DFT results

## MgSnAsP in I212121, in the unit cell of MgGeAsP
DD-RSH-CAM results
computed smallest direct gap: 1.797 eV

## Zn2ScPd3 in P4/mmm, in the unit cell of Mg2ScPd3
r²SCAN+SOC results
density of states within about 0.2 eV of the Fermi level: 0.423 states/eV per atom

## L12 NbRu3, -2.4% isotropic strain within the (111) plane
PBEsol results
remark: without LO-TO splitting
top optical phonon: 241 cm⁻¹

## B2NP in P3m1, external pressure of 8 GPa
r²SCAN results
volume: 8.5 Å³ per atom

## 1T-HfSe2 in P-3m1, -2.4% uniaxial strain along [11-20], other dimensions held
rev-vdW-DF2 results
energy relative to the unstrained cell: 6.395 meV/atom
uniaxial stress, positive in tension: -3.088 GPa

## LaGaSe2 in P21
HSE06 results
volume: 25.0 Å³ per atom

## Al4PAsSb2 in R3m
CAM-B3LYP+SOC results
elastic Debye temperature: 384.8 K

## Sc2TiSiC in P4/mmm
PBEsol results
density of states within about 0.2 eV of the Fermi level: 0.636 states/eV per atom
shear modulus (Hill average): 95.16 GPa
Young's modulus (Hill average): 229.9 GPa
elastic constant C11: 288.6 GPa
elastic constant C12: 31.62 GPa
elastic constant C13: 54.66 GPa

## LaNi4Ge in Cmmm
r²SCAN results
volume: 14.5 Å³ per atom

## TiCoSb (titanium cobalt antimonide) in P4/nmm
r²SCAN results
lowest optical phonon at the zone centre (negative if imaginary): 86.89 cm⁻¹

## Ti4N3 in Cmmm
PBEsol results
lowest optical phonon at the zone centre (negative if imaginary): 231.2 cm⁻¹
electron-phonon coupling constant λ: 0.406
electrons' mean free path at 300 K: 5.065 nm

## MgZrAu2 in P63/mmc
vdW-DF results
computed band gap: 0.00 eV